Simulation summary

Compound	Case	Method	Remark	Result
a 2-atom Zn cluster on Rh(111)	lowest flat-lying form	DFT-PBEsol	-	d_min(Zn-Zn) in the cluster 2.72 Å; nearest-neighbour distance to surface Rh 2.49 Å; cluster charge by Bader (QTAIM) partitioning 0.58 e; ms of the cluster (Hirshfeld, net) 0.0 μB; cluster–substrate binding energy excluding the relaxation of the detached cluster (positive = bound) 3.96 eV
a-InGaZnO (In:Ga:Zn = 1:4:1)	O atom (bonded to 1 In, 2 Ga and 1 Zn; 3.23 Å from the defect) at an O vacancy holding one H (charge +1; as H on metal; the missing O was bonded to 3 Ga; nearest metals Ga at 1.7 Å, Ga at 1.9 Å, Ga at 2.4 Å, Ga at 3.6 Å and Ga at 3.8 Å)	DFT (r2SCAN)	such values missed their lab check; a learned potential made the glass	¹⁷O quadrupole coupling C_Q (eQV_zz/h) 2.90 MHz; electric-field-gradient (EFG) asymmetry η 0.13
O vacancy near the interface of HfO2/SiO2 on Si(001) (model 2)	1.6 Å inside a-SiO2, from interface 3, the second interface of SiO2 with HfO2, site with 1 Hf + 2 Si neighbours	hybrid DFT (HSE06)	one site in one model; one charge is only metastable; this method missed its lab check	thermodynamic transition level ε(+1/0) relative to the Si valence band maximum -1.77 eV; trap level depth Ec − Et for the +1/0 transition, relative to Ec of silicon 2.89 eV; +1/0 trap level above the valence band edge of amorphous HfO2 0.98 eV; trap depth below the conduction band of amorphous HfO2, +1/0 transition 4.57 eV; +1/0 trap level above the valence band edge of amorphous SiO2 1.85 eV; trap depth below the conduction band of amorphous SiO2, +1/0 transition 5.62 eV
As on Ga's site with added H near the interface of Al2O3 on cation-terminated In0.5Ga0.5As(001)	0.6 Å deep in In0.5Ga0.5As, from interface 1 at its cation-terminated top (001) face bordering Al2O3	hybrid DFT (HSE06)	one site in one model; not checked against measurements	energy required to remove the H atom to a free neutral atom at fixed defect charge -1 2.57 eV
elementary step Cu(acac)2* → Cu(acac)* + acac* on Al-terminated θ-CuAl2(001) with 1.6 CH3CH(CH2)CH3 nm⁻² preadsorbed	1.83 nm² cell, acac: acetylacetonate	RPBE//rev-vdW-DF2	the surface itself rearranges; counts from the reactant's rearranged layer	TS energy vs. gas-phase reactant -2.03 eV
the second intermediate in the aqueous cleavage of the Si-Si bond of SiH(NH2)2-SiH3 (a cluster model of silicon-rich nitride) by F⁻	3 further explicit waters, etchant at 1 mol/L, associative path; at this point: with the bond broken and a new group on the center	ωB97M-V/SMD//B3LYP-D4	-	IAO atomic charge at the Si centre 1.64 e; IAO atomic charge on the departing Si atom -0.32 e; Wiberg bond order (WBO) of the new silicon–fluorine bond 0.60
(111) face of bare aluminum	ordered monolayer of the phosphonic acid C12H27O3P (R-PO(OH)2 → RPO3H* + ½ H2, R = dodecyl), surface density 4.84 molecules per nm², 1 in each cell	optB88-vdW on rev-vdW-DF2 geometries	this kind of calculation missed its lab check; such changes were mostly too negative; noisy by about 0.05 eV; a thicker slab binds a little more weakly	work function difference (coated minus uncoated) -2.06 eV
HfF4(100)	ligand transfer F* + WCl6 → Cl* + WFCl5, which hands Cl to a top Hf atom (originally bonded to 6 F), 1.52 nm² cell	ωB97M-V//r2SCAN+rVV10	not checked against measurements	initial-state adsorption energy E_ads (negative values indicate binding) -0.98 eV; reaction energy at infinite separation of both reactants and products -0.06 eV; ΔE_rxn (separated reactants → adsorbed products, before desorption) -1.00 eV; desorption energy of the volatile product 0.94 eV
a shorted capacitor of tetragonal (P4mm) KNbO3 (001) between LaO-ended LaNiO3(001) electrodes	17 cation planes thick, ending in NbO2, cubic perovskite LaNiO3 strained to fit the film, started as one domain, polarity named as it started	spin-polarized r2SCAN+rVV10 on geometries relaxed without spin	the same calculation in HSE06 missed its lab check; the film split into two opposed domains, so its polarization and field are only means; sensitive to the k-mesh; carriers spilled into the film in r2SCAN+rVV10, so barriers and fields reflect a pinned band edge, not the interface; rough, as the potential in the film isn't linear	electron barrier height for polarization directed away from the interface -0.34 eV; electron SBH at the interface on the head side of the polarization vector -0.36 eV; hole injection barrier at the electrode from which the polarization points away 2.31 eV; Schottky barrier for holes ΦBp (P toward the contact) 2.32 eV
α-aluminum oxide	complex formed by carbon incorporated on the aluminum sublattice and calcium incorporated on the aluminum sublattice, charge -3, C1 symmetry, local vibrational mode: the only one found about its light atoms	DFT (r2SCAN)	its lab check passed, but had no case like this	ω_harm 1070 1/cm; ω_harm (¹²C → ¹³C at the defect's C) 1047 1/cm; harmonic vibrational frequency with ¹⁸O substituted for ¹⁶O at an O site 1.41 Å from the defect C atom 1050 1/cm
added La atom in a-Ru50Zr50	starting positions at the largest voids, after relaxation, mean over sites	PBEsol on r2SCAN geometries	the same calculation in r2SCAN missed its lab check; a learned potential made the glass; single hops understate the barrier to diffusion	lowest single-hop migration barrier 1.41 eV
the reaction SiH2I2* → SiH2I* + I* on Si-terminated tetragonal WSi2(112) precovered with 9.6 CO per nm²	1.24 nm² cell	optB88-vdW//rev-vdW-DF2	the same calculation in rev-vdW-DF2 missed its lab check on clean surfaces' barriers; the layer has a lower arrangement that the search missed; the barrier may be too high, as the path starts above the reactants' lowest state; the surface itself rearranges; counts from the reactant's rearranged layer; the top may be too high, as its layer is in a higher form than the reactant's; the search may have missed a lower arrangement of the layer; may include a further rebuilding of the surface; the layer is metastable; only an estimate, as no saddle converged; it binds differently on the clean surface	ΔEa,app (covered − clean), with gas-phase reference states 1.55 eV
reaction Al(iPr-amd)* → Al* + iPr-amd* on Al/Cu-terminated η2-CuAl(001) (axes b < c < a)	iPr-amd: N,N'-diisopropylacetamidinate	optB88-vdW//rev-vdW-DF2	the same calculation in rev-vdW-DF2 missed its lab check	Ea from the adsorbed reactant 0.60 eV
free-standing fluorite (Fm-3m) CeO2(100) slab with 6 cation layers	uncapped, biaxial strain: -2%	r2SCAN+rVV10	not checked against measurements	ECoN in cation layer 1 from the surface (mean of both sides) 5.4; ECoN in cation layer 2 from the surface (mean of both sides) 7.6; ECoN in cation layer 3 from the surface (mean of both sides) 7.9
wurtzite GaN alloyed with Mg and Mo at 6.25% and 2.08% of the cation sites, respectively	stress-free, one Ga44Mg3MoN48 SQS, homogeneous ferroelectric reversal along the path through the layered-hexagonal nonpolar reference	r2SCAN+rVV10	-	transition-state cell volume normalized per cation site 22.30 Å³; c/a ratio at the saddle point 1.407; calculated bandgap energy (at the transition state) 1.19 eV
4H-silicon carbide	interstitial ruthenium, 4H polytype, charge +1, spin 1/2, about Cs symmetry, nucleus: Si with 4 C at 1.86 to 1.93 Å and 1 Ru at 2.63 Å, 2.63 Å from the atom with the most spin	hybrid DFT (HSE06)	the isotropic part lacks core polarization	isotropic ²⁹Si hyperfine parameter A_iso -36.6 MHz; anisotropic ²⁹Si hyperfine constant b (A∥ = a + 2b) -1.46 MHz
the aqueous cleavage of the Si-Ge bond of Si(OH)3-Ge(GeH3)3 (a cluster model of SiGe) by HF	3 further explicit waters, etchant at 1 mol/L, associative path	ωB97M-V/SMD//B3LYP-D4	this method missed its lab check	ΔE_elec of the product complex vs. separated reactants -147.1 kJ/mol
AbA AbA WSSe bilayer, upper layer S-W-Se and lower layer Se-W-S (bottom to top)	with -4% biaxial strain applied, stacking notation starts at the bottom, capitals mark anions	DFT (LDA)	not checked against measurements	E − E(AbA BcB) 59.78 meV per unit cell; interlayer spacing d (between the facing atomic planes) 3.667 Å
otherwise hydrogen-terminated Si(110) surface	band of the bend of SiH bonded to three Si (4 modes per cell) beside the reacting site before the step Ge2H6(g) → GeH3* + GeH3* (at two bonded surface atoms (bare Ge and bare Ge)), 1.3 nm² surface cell	r2SCAN+rVV10	-	lower end of the band's harmonic frequency range 617 1/cm; highest harmonic frequency in the band 635 1/cm
a-InGaZnO (In:Ga:Zn = 2:1:1)	In atom (bonded to 5 O and 1 H; to 5 O without the defect; 2.08 Å from the defect) at interstitial H (charge -1; as H on metal; nearest metals In at 1.8 Å, In at 2.1 Å, In at 2.8 Å, Ga at 3.1 Å and In at 3.2 Å)	DFT (r2SCAN)	not checked against measurements; a learned potential made the glass; usually not the lowest form at this charge; without the cell's charged background, about 0.2 eV higher per unit of positive charge; with the core hole its sign may differ	initial-state ΔBE(In 1s) vs. the In mean in the defect-free film 0.21 eV; initial-state contribution to the In 1s binding energy shift, referenced to the same atom with no defect present -0.23 eV
O vacancy near the interface of amorphous SiO2 on rutile SnO2(101)	1.9 Å into the rutile SnO2 from interface 1, total charge +1, reaction: H in the O vacancy → the vacancy + H on a nearby anion	DFT (r2SCAN)	one path at one site in one model; a route with other bond changes is lower; only H's modes are counted; not checked against measurements	vibrational zero-point term in the forward activation barrier for ¹H -0.048 eV; ΔE_ZPE‡ (forward, D) -0.034 eV; zero-point vibrational energy correction to the reverse activation barrier, ordinary hydrogen (¹H) -0.189 eV; ZPVE correction to the reverse reaction barrier with D -0.133 eV; ZPE(final state) − ZPE(initial state), H isotope 0.140 eV; ZPE(final state) − ZPE(initial state), D isotope 0.099 eV
CH3NC(CH3)NCH2(a) → CH3CNCH3(a) + CH2N(a) at the Al-terminated Ni2Al3(10-11) surface	-	optB88-vdW//rev-vdW-DF2	not checked against measurements	reaction energy with each species adsorbed separately -0.37 eV
wurtzite aluminum nitride	complex formed by gallium incorporated on the aluminum sublattice and lithium incorporated on the aluminum sublattice, charge 0, spin 1, about Cs symmetry, nucleus: N with 2 Al at 1.89 Å, 1 Ga at 1.93 Å and 1 Li at 2.27 Å, 3.46 Å from the atom with the most spin	r2SCAN on HSE06 geometries	-	quadrupolar coupling constant CQ for nitrogen-14 4.40 MHz; net spin within the atom's Voronoi cell 0.663 electrons
Mo(N(CH3)2) adsorbed on Si-terminated Mo3Si(110) precovered with 14.8 Si per nm²	supercell area of 1.35 nm²	rev-vdW-DF2	the layer has a lower arrangement that the search missed	shortest interfacial Mo–Si bond, adsorbate Mo to surface Si 2.40 Å; shortest Mo(adsorbate)–Mo(surface) bond length 3.26 Å; Mo–N bond length in the adsorbate 1.96 Å; max. C-N bond length (adsorbate) 1.46 Å